Simulation summary

ClCrCs₂I₅In [I4mm]; r2SCAN meta-GGA (remark: not the ground state; doubtful: the cell and its end members may not have kept one structure); energy of mixing from Cs2InCrCl6 and Cs2InCrI6 in the Fm-3m structure: 8.740 meV/atom